Calculations on an interstitial N atom (Nᵢ) in Al2 C1 Nb3 [No. 213] with r²SCAN yield a N binding energy (one added atom) of -0.60 eV, a change in cell volume induced by one extra nitrogen atom of 6.9 Å^3 and a M_tot(host cell + one N atom) − M_tot(host cell) of 0.00 μB. Calculations on an interstitial N atom (Nᵢ) in La1 Ni4 Si1 [No. 65] with LDA yield a N binding energy (one added atom) of -0.18 eV, a change in cell volume induced by one extra nitrogen atom of 10.4 Å^3 and a M_tot(host cell + one N atom) − M_tot(host cell) of 0.00 μB. Calculations on an interstitial N atom (Nᵢ) in Al1 In1 O2 [No. 166] with r²SCAN (remark: may include the filling of a band) yield a N binding energy (one added atom) of -4.29 eV. Calculations on an interstitial N atom (Nᵢ) in Pd15 Th4 Zn1 [No. 123] with r²SCAN yield a N binding energy (one added atom) of -1.53 eV, a change in cell volume induced by one extra nitrogen atom of 11.4 Å^3 and a M_tot(host cell + one N atom) − M_tot(host cell) of 0.00 μB.